SrSiO3 (Pm-3m), Nb substituting for Si, 25% Nb
functional: r2SCAN meta-GGA
a: 3.761 angstrom
average bond length at the dopant site (6 nearest neighbors): 2.023 angstrom
change in average atomic volume: 8.680 %

SrWGaO$_5$ (No. 15)
functional: PET-MAD-S 1.6 (machine-learned potential)
G$_{VRH}$: 49.77 GPa
VRH Young's modulus: 130.7 GPa
Hill-averaged Poisson ratio: 0.313
longitudinal wave velocity of the polycrystalline aggregate: 5.302 km/s
v$_t$ (polycrystal): 2.768 km/s
θ$_D$ from elastic constants: 387.6 K

Cd$_3$HgSe$_3$Te (No. 156), antimony incorporated on the cadmium sublattice (site 1 of 3), 8.33% Sb
functional: r2SCAN meta-GGA
theoretical maximum bandgap in the neighbourhood of the Fermi energy: 0.275 eV
theoretical ε(lowest unoccupied) − ε(highest occupied): 0.000 eV

WAlO$_4$ (No. 12), (110) slab, 14.5 Å film
functional: HSE06 hybrid DFT
theoretical band gap: 2.0 eV

CuGeP$_2$ (No. 122), (110) slab, 7.5 Å film
functional: r2SCAN+D3(BJ)
mean density of states in a window of roughly ±0.2 eV centred on E$_F$: 0.315 states/eV per atom

M-type lutetium orthotantalate (No. 15), palladium incorporated on the lutetium sublattice, 1 in 4
functional: DFT (PBEsol)
total spin moment per cell: 1 Bohr magnetons
largest local magnetic moment (spin contribution): 0.497 Bohr magnetons

Ba3RuPd4Au4 (P2)
functional: PET-OMat-S (machine-learned potential)
formation energy from the elements: -0.4 eV per atom

CuCr$_4$AlSe$_8$ (No. 216)
functional: r2SCAN meta-GGA
a: 10.48 angstrom

LiCu$_4$Zn$_4$ (No. 139)
functional: DFT-LDA
remark: doubtful: it includes the strain energy of another functional's geometry
formation energy from the elements: -0.1 eV per atom

Ca$_2$YAgSe$_4$ (No. 10)
functional: MS-PBEl
atomic volume: 26 Å³/atom

MnCo$_2$ (No. 63)
functional: MEAM (force field)
G$_{VRH}$: 64.89 GPa
VRH Young's modulus: 174.1 GPa
Hill-averaged Poisson ratio: 0.342
longitudinal wave velocity of the polycrystalline aggregate: 5.632 km/s
v$_t$ (polycrystal): 2.762 km/s
θ$_D$ from elastic constants: 412.2 K

PbFAt, two-dimensional crystal
functional: HSE06 hybrid DFT
IP: 6.5 eV

Zn2SiO4 (I-42d), Mo substituting for Si, 1 in 6
functional: DD-r2SCANH
remark: doubtful
theoretical maximum bandgap in the neighbourhood of the Fermi energy: 3.195 eV
observed: undoped Zn2SiO4 (willemite, R-3): band gap = 5.4 eV

Sc3PTe (P21/m)
functional: PET-MAD-S 1.6 (machine-learned potential)
remark: without LO-TO splitting
highest-frequency Γ mode without LO–TO splitting: 355 cm^-1

yttrium hexaboride (YB$_6$) (No. 221), tin incorporated on the yttrium sublattice, 1 in 8
functional: r2SCAN meta-GGA
mean density of states in a window of roughly ±0.4 eV centred on E$_F$: 0.122 states/eV per atom

calcium monoaluminate (CaAl$_2$O$_4$) (No. 11), (010) slab, 9.4 Å film
functional: DFT-LDA
theoretical band gap: 4.0 eV